C₄H₂CsN₃O₄ in P2₁/c
functional: r2SCAN+rVV10
electron density-of-states effective mass: 3.1 m_e
300 K effective density of conduction-band states N_C: 1.4e+20 cm⁻³
energy offset of the second conduction band from the first: 0.06 eV
effective mass (holes): 11 m_e
m*_DOS,h: 12 m_e
effective valence band density of states (300 K): 1e+21 cm⁻³

As2 Ca1 O8 Zr1 in I4̄m2
functional: r²SCAN
electron density-of-states effective mass: 1.1 m_e
300 K effective density of conduction-band states N_C: 3e+19 cm⁻³
energy offset of the second conduction band from the first: 0.55 eV
effective mass (holes): 3.4 m_e
m*_DOS,h: 5.1 m_e
effective valence band density of states (300 K): 2.9e+20 cm⁻³

H1 In1 Sn1 Sr1 in P3m1
functional: r2SCAN+rVV10
electron density-of-states effective mass: 1.2 m_e
300 K effective density of conduction-band states N_C: 3.3e+19 cm⁻³
energy offset of the second conduction band from the first: 0.72 eV
effective mass (holes): 0.18 m_e
m*_DOS,h: 0.34 m_e
effective valence band density of states (300 K): 4.9e+18 cm⁻³

K3 Se6 Tb2 Tm1 in C2/m
functional: r2SCAN+rVV10
electron density-of-states effective mass: 1.4 m_e
300 K effective density of conduction-band states N_C: 4e+19 cm⁻³
energy offset of the second conduction band from the first: 0.39 eV
effective mass (holes): 0.69 m_e
m*_DOS,h: 1.3 m_e
effective valence band density of states (300 K): 3.9e+19 cm⁻³